Computed values

compound & space group & system & functional & remark & result \\
\hline
C$_2$NTi$_8$ & C2/m, No. 12 & (001) surface plane, 4.5 Å thick film & r2SCAN & - & mean distance to the closest neighbouring atom 2.069 angstrom; slab thickness between the outermost nuclei 2.649 angstrom; closest atom–atom distance 2.031 angstrom \\
Al$_3$B$_5$N$_5$P$_3$ & Cm, No. 8 & neutral boron self-interstitial (B$_\text{i}$), relative to the pure elements, supercell of 32 atoms & HSE06+D3(BJ) & doubtful: it includes the strain energy of another functional's geometry & formation energy E$_f$ 1.29 eV \\
GePt$_5$Sc$_2$ & Pbam, No. 55 & - & r2SCAN & - & a-axis lattice constant 5.649 angstrom; unit-cell parameter b 11.29 angstrom; c-axis length 4.006 angstrom \\
ordered CdS$_{0.5}$Te$_{0.5}$ & R3m, No. 160 & (11$\bar{2}$0) surface plane, 8.7 Å thick film & HSE06 & - & CBM depth below vacuum 3.81 eV \\
IrRh$_2$W & Amm2, No. 38 & neutral rhodium on the tungsten site (Rh$_\text{W}$) (site 1 of 2), relative to the pure elements, supercell of 32 atoms & PET-OMAD-S (machine-learned potential) & - & formation energy E$_f$ 1.56 eV \\
Al$_4$GaInP$_2$Sb$_4$ & Cm, No. 8 & - & PET-OMat-S+D3(BJ) (machine-learned potential) & - & heat of formation -0.17 eV atom⁻¹ \\
Cu$_2$HgSe$_4$Si & Pmn2$_1$, No. 31 & - & HSE06 & - & theoretical largest energy gap near the Fermi level 1.068 eV; theoretical energy separation between the highest filled and lowest empty states 1.068 eV \\
La2SnO & - & (001) film, about 9 Å thick (on the ordered crystal's own axes), with Pr for the outermost La & PBEsol & - & average DOS within approximately ±0.2 eV of the Fermi level 1.923 states/eV per atom; spin polarization near the Fermi level 86.32 %; largest single-site spin moment (m$_{max}$) 1.951 μ_B \\